Calculated properties

According to r2SCAN, a Ga-for-Al substitution complexed with an Al vacancy defect in α-aluminum oxide (No. 167) (charge -3, atom: Ga with 6 O at 1.80 to 2.18 Å, part of the defect) has a ground-state Bader charge of Ga of 1.99 e.
According to RPBE on r2SCAN geometries, substitutional Zn solute on the Hf site at the (0001) deformation fault (I2) in hafnium (Hf) (No. 194) (remark: not checked against measurements) has an E_seg at the site nearest the fault plane, negative for binding of -0.182 eV.
According to harmonic transition-state theory on RPBE//rev-vdW-DF2, the reaction Al(CH3)3* → Al(CH3)2* + CH3* on Al/Ni-terminated NiAl(110) precovered with 1.2 iPr-amd per nm² (1.64 nm² cell, iPr-amd: N,N'-diisopropylacetamidinate) (remark: the saddle has no imaginary mode on a rigid slab; may be too fast, as any rise to the separated fragments isn't counted; the reactant is unbound in this method, so this means little) has a log10(kf/s⁻¹) at 200 °C of 9.4, a log10(kf/s⁻¹) at 300 °C of 10.0 and a log10(kf/s⁻¹) at 400 °C of 10.5.
According to rev-vdW-DF2, an ordered monolayer of the alcohol C10H5F17O (R-OH → RO* + H*, R = 1H,1H,2H,2H-perfluorodecyl, H* on a surface anion) on clean monoclinic WO3(001) (1.84 molecules per nm², 1 per cell) (remark: this kind of calculation missed its lab check; such tilts were far too large; protons moved, so the layer isn't quite the equation's product) has a chain tilt with respect to the substrate normal of 63 degrees.
According to HSE06-D3//r2SCAN+rVV10, Ta(NtBu)(NEt2)3 adsorbed on hydroxylated monoclinic HfO2(-111), with 2.3 terminal OH and 2.3 bridging OH per nm² (coverage 0.57 per nm², reacted: TaC16H40N4 (with H from the surface, on O)) (remark: not checked against measurements; other products may be lower) has a reaction energy for chemisorption from the gas, with reaction at the surface (negative = exothermic) of -2.04 eV.
At the r2SCAN with semicore states level, an O atom (bonded to 2 In and 1 Zn at 1.85 to 2.16 Å) in non-crystalline In–Ga–Zn oxide with [In]:[Ga]:[Zn] = 2:1:1 (defect-free, quenched sample 7) (remark: such values missed their lab check; a learned potential made the glass) shows an oxygen-17 quadrupolar coupling C_Q of 4.32 MHz.
At the optB88-vdW//rev-vdW-DF2 level, the elementary step SiH3F* → SiH2F* + H* over the silicon-terminated (021) facet of C49-phase TiSi2 (axis convention a < c < b) (remark: not checked against measurements) shows a ΔrE for separately adsorbed species of -0.87 eV.
According to RPBE-D3//r2SCAN+rVV10, ZrCl4 adsorbate on bixbyite Y2O3(111) bearing 3.1 bridging F per nm² from fluorination (coverage 0.52 per nm², intact) (remark: not checked against measurements; partly dissociated, with a bond stretched by over 18%; at best metastable, as a reacted form is lower in r2SCAN+rVV10) has an adsorption energy (negative if bound) of -2.25 eV.
According to r2SCAN, monoclinic HfO2, space group P21/c, doped with scandium (6.25% of cation sites) and containing 1.56% compensating oxygen vacancies (clamped to the polar phase's (111) plane at 0% biaxial strain, in its own lowest orientation, one quasi-random Hf30Sc2O63 cell) (remark: not checked against measurements) has a mean static relative permittivity at constant strain of 24.6, an εr,⊥ (static, clamped), long axis ~55° and twofold axis ~55° to the film's normal, normal within its acute angle of 21.1, an ε∞ (mean) of 4.51, a smallest principal component of the clamped static dielectric tensor of 15.6, a median principal value of the static relative permittivity tensor, constant strain of 22.6 and a largest eigenvalue of the static dielectric tensor at fixed strain of 35.6.
At the HSE06 level, an O vacancy with added N near the interface of amorphous Al2O3 on amorphous InGaZnO4 (6.4 Å into the amorphous InGaZnO4 from interface 1) (remark: one site in one model; a metastable level; the glass itself may hold the carrier; includes a wider rearrangement of the stack; its depth differs with its charge; this method missed its lab check) shows a thermodynamic transition level ε(+2/+1) relative to the valence band maximum of amorphous InGaZnO4 of 2.58 eV.
According to CCSD(T)//ωB97X-D3(BJ), the gas-phase dissociation WF2(NH2) → WF2 + NH2 (remark: not checked against measurements; a ground state's spin is unsure) has a bond dissociation energy at 0 K of 3.79 eV.
At the HSE06 (partly with r2SCAN force constants) + T-matrix and Boltzmann transport level, a Ru-for-Si substitution in 4H-silicon carbide (4H polytype, hexagonal (h) Si site, neutral, averaged over directions) (remark: the same calculation in r2SCAN missed its lab check; rough, as it's largely extrapolated to long waves; from a small supercell, whose images affect the defect strongly) shows a phonon heat conductivity for 1 × 10²¹ defects per cubic centimeter at room temperature of 66.2 W/mK.
According to binary-encounter-Bethe (BEB) theory on Hartree-Fock orbitals with an ωB97M-V threshold, gaseous RuCl(CO)3 (name: tricarbonylchlororuthenium) (remark: not checked against measurements; Hartree-Fock's electronic state may differ from DFT's) has an electron-impact TICS at 10 eV of 0.121 Å², an electron-impact TICS at 12 eV of 0.626 Å², an electron-impact TICS at 15 eV of 2.14 Å², an electron-impact TICS at 20 eV of 4.68 Å², an electron-impact TICS at 30 eV of 9.44 Å² and an electron-impact TICS at 50 eV of 13.9 Å².
At the CCSD(T)//ωB97X-D3(BJ) level, the gas-phase dissociative ionization e⁻ + RuMe3 → RuMe2⁺ + CH3 + 2 e⁻ (remark: not checked against measurements) shows a thermodynamic threshold energy at 0 K of 9.80 eV.
According to B2GP-PLYP-D3(BJ)//ωB97X-D3(BJ), dissociative electron attachment to gas-phase SiH2(vinyl) yielding C2H3⁻ and neutral SiH2 (remark: not checked against measurements) has a thermodynamic threshold energy at 0 K of 2.65 eV.
According to rev-vdW-DF2, WO2(C2H4)Cl* on W(110) (remark: this method missed its lab check; some starts fell apart, so it may be short-lived) has a ΔE_form, energy zero set by solid W and CH4, HCl, H2O and H2 gases of -2.77 eV.